amorphous phase of InGaZnO4 (270 K/ps quench), O atom (neighbours Zn at 1.92 Å (which has 4 O), Zn at 2.08 Å (4 O), In at 2.16 Å (5 O), In at 2.28 Å (5 O); 3.24 Å from the defect) at an O vacancy (charge +2; the missing O was bonded to 1 In, 1 Ga and 1 Zn; nearest metals In at 2.6 Å, Zn at 2.7 Å, Zn at 2.8 Å, Ga at 2.9 Å and In at 3.1 Å) | r²SCAN (remark: not checked against measurements; a learned potential made the glass; includes a lasting rearrangement of the glass; without the cell's charged background, about 0.2 eV higher per unit of positive charge; with the core hole its sign may differ) | O 1s binding energy shift in the initial-state approximation, relative to the O mean in the pristine film: 0.33 eV | initial-state contribution to the O 1s binding energy shift, referenced to the same atom with no defect present: 0.52 eV
3C-SiC, beryllium dopant on a silicon site, q = -1, S = 1/2, n_def = 1 × 10²⁰ cm⁻³, no scattering by free electrons or holes | r²SCAN + T-matrix and Boltzmann transport (remark: this method missed its lab check on dopants that give free carriers; the defect's scattering is probably a little low; leaves out scattering by the defect's spin or reorientation; may not be converged in the phonon mesh) | phonon thermal conductivity degradation (T = 300 K): 43 % | added lattice thermal resistivity Δ(1/κL) at 300 K: 1.5 m K/kW
the Σ43 (335)[1-10] symmetric tilt grain boundary in rock-salt MgO | r²SCAN (remark: from thin grains and few k-points, so it can be tenths of an eV off; the two grains' band edges are offset, which narrows the gap) | highest occupied level relative to the bulk VBM: 0.19 eV | lowest unoccupied level relative to the bulk CBM: -1.01 eV
reaction cyclo[CCHCHCHCH]* → CHCHCHCHC* on C54-TiSi2(111) | non-spin-polarized r²SCAN+rVV10//rev-vdW-DF2 (remark: the same calculation in rev-vdW-DF2 missed its lab check; these minima needn't be the lowest) | intrinsic forward barrier from the minimum immediately before the transition state: 1.134 eV | Ea,rev from the local minimum directly following the TS: 0.505 eV
vapor-phase ligand metathesis of WF6 with TiCl4 giving WClF5 and TiCl3F | transition-state theory with Eckart tunneling on PBE0-D3(BJ)//ωB97X-D3(BJ) (remark: not checked against measurements) | log10 k at 100 °C (high-pressure limit, k in cm³ molecule⁻¹ s⁻¹): -24.3 | log10 k at 200 °C (high-pressure limit, k in cm³ molecule⁻¹ s⁻¹): -22.3 | log10 k at 300 °C (high-pressure limit, k in cm³ molecule⁻¹ s⁻¹): -21.0 | log10 k at 400 °C (high-pressure limit, k in cm³ molecule⁻¹ s⁻¹): -20.1
beta-Si3N4, zirconium dopant on a silicon site, net magnetization 1 μB (q = -1), 0 μB (q = -2) | HSE (remark: such barriers missed their lab check, and real ones can be far lower) | classical electron trapping barrier from configuration-coordinate potential energy curves, defect charge -1 before capture: 0.07 eV | Marcus activation energy for electron capture by the defect in charge state -1: 0.09 eV
alpha-Al2O3 (space group #167), iron dopant on an aluminum site, charge -2, spin 3/2, about C3 symmetry, nucleus: Al with 6 O at 1.89 to 1.93 Å, 2.77 Å from the atom with the most spin | r²SCAN on HSE06 geometries (remark: the isotropic part lacks core polarization) | isotropic ²⁷Al HFCC: -0.97 MHz | ²⁷Al anisotropic hyperfine constant b (A∥ = a + 2b): 0.90 MHz
aqueous species Co(C4H4O6)(H2O)4⁺, octahedral, singlet, ligand bound by 1 alcohol O and 1 carboxyl O, protonated at alcohol O and carboxyl O; ligand, in any protonation state: L-tartrate | B3LYP-D4/C-PCM with 12 explicit outer waters | mean bond length from Co to the ligand's alcohol O: 1.861 Å | average distance from cobalt to the coordinated carboxyl oxygen: 1.869 Å | Co–water bond distance (avg.): 1.948 Å | number of H-bonds donated to outer-shell waters: 8 | H-bond count with outer waters (solute as acceptor): 5
Zr + Os system (two neutral atoms in free space), lowest-lying state found, classical elastic scattering, repulsive part of the interaction, vs. relative kinetic energy | scalar-relativistic r²SCAN (remark: not checked against measurements) | σMT(E = 100 eV): 4.70 Å² | σMT(E = 300 eV): 3.23 Å² | σMT(E = 1000 eV): 1.92 Å² | σMT(E = 3000 eV): 1.07 Å²
amorphous InGaZnO_x (In/Ga/Zn molar ratio 3/1/2), O atom (bonded to 1 In and 2 Zn at 1.90 to 2.16 Å), quenched structure 4, no defects | r²SCAN with semicore states (remark: such values missed their lab check; a learned potential made the glass) | oxygen-17 quadrupolar coupling C_Q: 3.06 MHz
alpha-quartz SiO2, aluminum dopant on a silicon site, net magnetization 2 μB (q = +1), 1 μB (q = 0) | HISS (remark: such values missed their lab check) | effective phonon frequency ħΩ for charge state +1 in the +1/0 configuration coordinate diagram: 42 meV | structural relaxation energy of the q = 0 state from the atomic positions of the q = +1 state: 1.72 eV | Huang–Rhys factor S for relaxation in charge state 0 from the geometry of charge state +1: 29 | effective phonon frequency ħΩ for charge state 0 in the +1/0 configuration coordinate diagram: 53 meV | emission FWHM at 0 K for electron capture in charge state +1: 0.76 eV
diamond cubic Si (space group Fd-3m), vacancy of Si, in its lowest form at each charge | DD-r²SCAN (remark: the spin is unsure) | trap level Et − Ev (0/1-): 0.74 eV | pressure derivative of the (0/-1) level position above the valence-band maximum: 3 meV/GPa | shift per unit pressure of the (0/-1) trap depth measured from the conduction band edge, EC − ET: -20 meV/GPa
the gas-phase reaction SiH3I → SiH2 + HI | PBE0-D3(BJ) (remark: not checked against measurements; the saddle lies below the separated products) | ΔH^‡(298 K), single step: 280.9 kJ/mol | single-step entropy of activation, ΔS‡, at 298 K and 1 bar: 29 J/(mol K)
amorphous Ga-Zn oxide (Ga:Zn = 1:5), O atom (bonded to 1 Ga and 3 Zn at 1.93 to 2.13 Å), defect-free, quenched sample 2 | r²SCAN with semicore states (remark: such values missed their lab check; a learned potential made the glass) | oxygen-17 quadrupolar coupling C_Q: -3.22 MHz
clean Ru(0001) vs. amorphous HfO2 with 6.7 OH/nm², initial uptake of HfCl4 after the inhibitor iodoethane (100 Pa; a layer with a one-molecule gap in each cell wherever it stays), p_precursor = 10 Pa | transition-state theory on rev-vdW-DF2//r²SCAN+rVV10 (no better than guessing on published processes) (remark: this method missed its lab check on sticking probabilities; first steps on ideal surfaces, not a film's selectivity; one patch of a glass that a learned potential made; this approach missed its lab check on selectivity; uptake on HfO2 may be too high; uptake on Ru(0001) may be too high) | log10 of the Ru(0001)/HfO2 uptake rate ratio at 150 °C: 0.0 | log10 of the Ru(0001)/HfO2 uptake rate ratio at 250 °C: 0.0 | log10 of the Ru(0001)/HfO2 uptake rate ratio at 350 °C: 0.0
V + Rb system (two neutral atoms in free space), lowest electronic state found, positive when Rb carries the partial positive charge | scalar-relativistic r²SCAN | dipole moment at R = 2 Å: 5.47 D | dipole moment at R = 2.2 Å: 5.48 D | dipole moment at R = 2.4 Å: 5.47 D | dipole moment at R = 2.6 Å: 5.63 D | dipole moment at R = 2.8 Å: 5.75 D
a 6-atom Sn cluster on graphene, lowest form found, unreacted with the surface | rev-vdW-DF2 (remark: the same calculation in r2SCAN+rVV10 missed its lab check) | Eb = [n E_adatom/slab − E_cluster/slab − (n − 1) E_slab]/n: 2.26 eV | detachment energy of one atom to an isolated adatom: 3.08 eV | energy cost of dividing into two surface-bound clusters with 4 and 2 atoms: 3.61 eV | energy cost of dividing into two surface-bound clusters with 3 and 3 atoms: 4.25 eV
a-HfOF2, reaction Hf* + 4 F* + 4 SiCl4(g) → Hf vacancy + HfCl4(g) + 4 SiFCl3(g) at a top Hf atom (originally bonded to 6 F), lateral cell area of 1.39 nm² | RPBE//r²SCAN+rVV10 (remark: r2SCAN+rVV10 missed its lab check on which materials etch; one site of one small amorphous model) | overall energy of reaction per atom etched: -0.18 eV
bond scission in CH3OH* to give CH3* and OH* on Rh(111) with a pre-existing CO adlayer of density 9.9 nm⁻², simulation cell of 1.01 nm² in the surface plane | rev-vdW-DF2 (remark: the barrier may be too high, as the path starts above the reactants' lowest state) | length of the breaking C-O bond in the transition state: 2.20 Å | imaginary frequency of the transition state (magnitude, rigid slab): 498 cm^-1 | net atomic Bader charges summed over the adsorbate in the transition state: -0.04 e | ZPE correction to the forward barrier: -0.15 eV
one W adatom on 2% biaxially tensile-strained free-standing monolayer 1H-MoS2 with two S vacancies, one on each face, as near as they can be, landing site, 79 atoms in the sheet supercell | HSE06+rVV10 on r²SCAN+rVV10 geometries | E_HOMO vs. vacuum level on the side with the atom: -5.75 eV | E_LUMO − E_vac (atom side): -4.69 eV
the reaction Ni(CH2CHCH2)(Cp)* → Ni(CH2CHCH2)* + (Cp)* on Al/Ni-terminated NiAl(110) precovered with 12.8 Al per nm², 0.94 nm² cell | harmonic transition-state theory on RPBE//rev-vdW-DF2 (remark: DFT didn't follow the whole path) | log10(k1/s⁻¹), forward step, T = 200 °C: 7.2 | log10(k1/s⁻¹), forward step, T = 300 °C: 8.2 | log10(k1/s⁻¹), forward step, T = 400 °C: 9.0 | log10 of the reactive sticking coefficient at 300 °C: -9.8
zinc-blende InP, fluorine dopant on a phosphorus site, q = 0, F displaced into an interstitial–vacancy-like geometry, n_def = 1 × 10²⁰ cm⁻³ | PBEsol (partly with r²SCAN force constants) + T-matrix and Boltzmann transport (remark: the same calculation in r2SCAN missed its lab check; rough, as an atom is too loosely held to be harmonic) | κ_lat at 300 K with the defects modeled as pure mass disorder: 49.9 W m⁻¹ K⁻¹ | LTC at 300 K with the defect modelled solely by changes in interatomic force constants: 12.0 W m⁻¹ K⁻¹
amorphous InGaZnO_x (In/Ga/Zn molar ratio 1/3/6), O atom (bonded to 4 Zn; 2.53 Å from the defect) at interstitial H (charge -1; as H on metal; nearest metals Ga at 1.6 Å, Zn at 2.0 Å, Zn at 2.1 Å, Zn at 3.2 Å and Zn at 3.3 Å) | HSE06 on r²SCAN geometries (remark: such values missed their lab check; a learned potential made the glass; usually not the lowest form at this charge) | oxygen-17 quadrupolar coupling C_Q: 1.54 MHz
the gas-phase reaction SiCl(CH3)3 + cyclo[CH2SiH2CH2SiH2] → Si(CH3)3(CH2SiH2CH2SiH2Cl), second reactant: a molecular model of a carbosilane ring of two Si; surface modeled: a low-k organosilicate | ωB97M-V//ωB97X-D3(BJ) (remark: not checked against measurements) | ΔH of reaction at 298 K: -77.6 kJ/mol | reaction free energy ΔG at 100 °C and 1 bar: -18.6 kJ/mol | reaction free energy ΔG at 200 °C and 1 bar: -1.6 kJ/mol | reaction free energy ΔG at 300 °C and 1 bar: 15.4 kJ/mol | reaction free energy ΔG at 400 °C and 1 bar: 32.4 kJ/mol
reaction Mo(CH3C(CH2)(CH3)N)* → Mo* + CH3C(CH2)(CH3)N* on Si-terminated tetragonal MoSi2(112) | RPBE//rev-vdW-DF2 (remark: this method puts whole depositions too far uphill; the surface itself rearranges) | reaction energy with each species adsorbed separately: 0.33 eV
Ta(NH3)F2 adsorbed on the nitrogen-terminated (10-11) face of epsilon-phase TaN | rev-vdW-DF2 (remark: this method missed its lab check) | formation energy w.r.t. Ta(s) + HF(g) + NH3(g) + H2(g): -4.91 eV
vacant O site near the boundary between non-crystalline HfO2 and non-crystalline In3GaZn2O8, a-HfO2 side, 1.2 Å from interface 2, site with 3 Hf nearest neighbors, Fermi level at the valence band maximum of a-In3GaZn2O8, O2 molecule reference | r²SCAN (remark: one site in one model; the defect moves or rebonds away from this site; a lower structure may be missing; not checked against measurements) | defect formation energy in charge state +2: -0.60 eV
atomic Ru adsorbed on Al-terminated RuAl(100) precovered with 7.4 Al per nm², simulation cell of 1.07 nm² in the surface plane | rev-vdW-DF2 | closest Ru(ads)–Al(surf) contact: 2.38 Å
cubic W (space group #229), chlorine interstitial at a screw dislocation with Burgers vector b = 1/2⟨111⟩, b = 1/2⟨111⟩, line direction ⟨111⟩, defect spacing of 8.2 Å along the line | r²SCAN on PBEsol geometries (remark: this method missed its lab check) | Eb to the dislocation, positive if attractive: 4.14 eV
H-terminated Si0.5Ge0.5(001)-(2×1) apart from the reaction site, pseudomorphically strained to Si (−2.0%), reaction Si2H6(g) → SiH3* + SiH3* (dissociative adsorption) at the two atoms of one dimer (bare Ge and bare Ge), 2.36 nm² slab cell | transition-state theory on HSE06-D3(BJ)//r²SCAN+rVV10 with a ωB97M-V cluster correction (remark: r2SCAN+rVV10 missed its lab check on barriers; one random arrangement of the alloy) | base-10 logarithm of the rate constant (s⁻¹) at 800 °C, with the adsorbed state as the initial state: 9.6 | base-10 logarithm of the rate constant (s⁻¹) at 1000 °C, with the adsorbed state as the initial state: 9.9
pristine Ru(0001), reaction HfCp(NMe2)3 → C11H22HfN3* + H* (by C-H scission; HfCp(NMe2)3 = (cyclopentadienyl)tris(dimethylamido)hafnium) at a full inhibitor layer of acetylacetone (enol) (bound by Hacac → C5H7O2* + ½ H2; 2.5 per nm²), lateral cell area: 1.57 nm² | r²SCAN+rVV10 (remark: not checked against measurements; the inhibitors move aside, over an unknown barrier) | transition-state energy relative to the separated reactants: 0.56 eV | reaction barrier from the adsorbed state: 1.59 eV | shift of the transition-state energy by the inhibitor, inhibited less uninhibited surface, each at its best site: 3.62 eV | reaction energy from the separated reactants to the adsorbed products: 0.25 eV
gas-phase dissociative ionization e⁻ + Co(C2Me2)(CO)(NO) → Co(CO)(NO)⁺ + MeC≡CMe + 2 e⁻, C2Me2: 2-butyne | PBE0-D3(BJ)//ωB97X-D3(BJ) (remark: not checked against measurements) | thermochemical threshold Eth(0 K): 9.16 eV